Computed values

1. MgCr2S4 [Fd-3m], species: H2O: r2SCAN+rVV10 exothermicity of the H2O uptake reaction 0.87 eV per molecule, relative mass taken up as H2O in the first step 14.0 %
2. tetragonal yttrium lithium fluoride, species: H2O: r²SCAN exothermicity of the H2O uptake reaction 0.64 eV per molecule, relative mass taken up as H2O in the first step 0.0 %